RPBE//rev-vdW-DF2 run on the reaction W(CH3)6* → W(CH2)(CH3)5* + H* on Si-terminated tetragonal WSi2(112) precovered with 18.5 W per nm², 1.24 nm² cell (remark: the layer is metastable; only an estimate, as no saddle converged; the clean surface's value is doubtful; further bonds break past the saddle; it binds differently on the clean surface) finished: change in transition-state energy from the clean surface, with both energies relative to the gas = -3.87 eV
optB88-vdW//rev-vdW-DF2 run on step RhCl(CO)2* + O* → RhCl(CO)* + CO2* on Rh(211) with a preadsorbed O coverage of 7.5 nm⁻², 1.07 nm² cell (remark: the same calculation in rev-vdW-DF2 missed its lab check on clean surfaces' barriers; the barrier may be too high, as the path starts above the reactants' lowest state; the layer rearranges into a higher form than its reference, and a lower one may exist; the clean surface's value is doubtful; the barrier may be too low, as DFT didn't follow the whole path; it binds differently on the clean surface) finished: change in transition-state energy from the clean surface, with both energies relative to the gas = 3.15 eV
optB88-vdW//rev-vdW-DF2 run on reaction CH3OH* → CH3* + OH* on Ru(10-15) precovered with 1.2 dmpd per nm², 1.69 nm² cell, dmpd: 2,4-dimethylpentadienyl (remark: the same calculation in rev-vdW-DF2 missed its lab check on clean surfaces' barriers; the clean surface was searched harder than the layer; the clean surface's cell may differ in width) finished: change in transition-state energy from the clean surface, with both energies relative to the gas = 0.20 eV
rev-vdW-DF2 run on the reaction AlH(CH3)2* → AlH(CH3)* + CH3* on Al/Ni-terminated NiAl(110) precovered with 2.4 acac per nm², 1.64 nm² cell, acac: acetylacetonate (remark: this method missed its lab check on clean surfaces' barriers; the clean surface's cell may differ in width) finished: change in transition-state energy from the clean surface, with both energies relative to the gas = 0.18 eV